Q: What does r2SCAN give for a C11b MoSi2 bicrystal with Cl-for-Mo substitution at its (112)[1-10] symmetric tilt boundary (2.44 solute atoms/nm²)?
A: The minimum Cl-Si internuclear distance is 2.45 Å, the minimum Cl-Mo internuclear distance is 2.59 Å and the extra boundary-normal displacement of the grains compared with the clean boundary (positive = expansion) is 0.23 Å.

Q: What does r2SCAN give for the Cl_Ni substitutional defect at the (110) twin boundary of MnP-type NiSi (2.94 solute atoms/nm²) (remark: the solute changed the boundary's structure)?
A: The minimum Cl-Si internuclear distance is 2.14 Å, the minimum Cl-Ni internuclear distance is 2.22 Å, the net Bader charge of the Cl solute atom is -0.82 e and the extra boundary-normal displacement of the grains compared with the clean boundary (positive = expansion) is 0.56 Å.